Calculated properties

Task: estimate the PBEsol ΔSCF on r²SCAN+rVV10 geometries result for a surface Ru atom (bonded to 9 Ru, and to C and Si of the adsorbate; 0.2 Å above the adsorbate-free surface's top heavy atom) beside reacted SiMe3(NHSiMe3) (split into C5H16NSi2 (on Ru) and CH3 (on Ru)) on bare (0001)-oriented ruthenium surface (coverage = 0.99/nm2) (remark: its lab check passed, but had no case like this; other products may be lower).
Answer: Ru 3d5/2 XPS peak position on a Fermi-referenced binding-energy scale calibrated with one measured line 279.76 eV and XPS chemical shift of Ru 3d5/2 from the substrate component -0.23 eV